Simulation summary

Calculations on B16La15Pt44 (I4/mmm, No. 139) with r²SCAN yield a total magnetic moment per atom of 0.00 Bohr magnetons per atom.
With SCAN, we obtain for Al4Cu4S7Te (Pm, No. 6) a total magnetic moment per atom of 0.00 Bohr magnetons per atom.
Calculations on CsAsS3 (Cmce) with r2SCAN+rVV10 yield an atomic volume of 30.7 A^3/atom.
With r²SCAN, we obtain for Co2F12Mg3 (P-421m, No. 113) a total magnetic moment per atom of 0.00 Bohr magnetons per atom.
Calculations on Al2MgO5Zn (P3m1, No. 156) with r²SCAN yield a shear modulus of 82 GPa and a Young modulus of 216 GPa.
Calculations on HgTe (mercury telluride) (Pmmn, No. 59) with r2SCAN+rVV10 yield a total magnetic moment per atom of 0.00 Bohr magnetons per atom.
Calculations on Cu3NaS2 (I-42d, No. 122) with r²SCAN yield a shear modulus of 14 GPa and a Young modulus of 37 GPa.
Calculations on Cd10In2Li19S39SbSn8 (P1, No. 1) with r²SCAN yield a density ρ of 3.47 g/cm^3 and an E_coh per atom of 3.38 eV atom⁻¹.